* low-density non-crystalline InGaZnO4 (mass density 4.75 g/cm³), Ga atom (bonded to 4 O; 3.39 Å from the defect) at an O vacancy holding one H (charge +1; as H on metal; the missing O was bonded to 1 In and 2 Ga; nearest metals In at 2.0 Å, Ga at 2.7 Å, Ga at 2.9 Å, Zn at 3.2 Å and Zn at 3.3 Å): LAK on r²SCAN geometries (remark: such values missed their lab check; a learned potential made the glass; includes a lasting rearrangement of the glass) quadrupole coupling C_Q of ⁷¹Ga -14.2 MHz